Simulation summary

Task: estimate the rVV10 result for the neutral Va_Sc defect in scandium orthotantalate (ScTaO4) in P2/m (24 atoms per supercell).
Answer: calculated maximum bandgap in the neighbourhood of the Fermi energy 3.053 eV and calculated ε(lowest unoccupied) − ε(highest occupied) 0.000 eV

Task: estimate the revTPSS result for Ir substituting for Mo in BaMoO4 in C2/c (1 in 4).
Answer: calculated maximum bandgap in the neighbourhood of the Fermi energy 1.550 eV and calculated ε(lowest unoccupied) − ε(highest occupied) 0.597 eV
Measurements on undoped BaMoO4 (scheelite, I41/a) find an optical gap of 4.47 eV (powder, ball-milled 30 min at 850 rpm, crystallite size 27 nm, UV-Vis absorption).

Task: estimate the PBEsol result for the neutral Va_Se defect (site 2 of 2) in Ba2SiSSe3 in P2_1/m (28 atoms per supercell).
Answer: calculated maximum bandgap in the neighbourhood of the Fermi energy 2.070 eV and calculated ε(lowest unoccupied) − ε(highest occupied) 2.070 eV

Q: What does HSE06 give for the neutral Va_Zn defect (site 3 of 5) in CdZn5S4Se2 in Pm (24 atoms per supercell) (remark: doubtful: the run may have ended in a false, metastable or unconverged electronic or spin state)?
A: The calculated maximum bandgap in the neighbourhood of the Fermi energy is 2.676 eV and the calculated ε(lowest unoccupied) − ε(highest occupied) is 0.000 eV.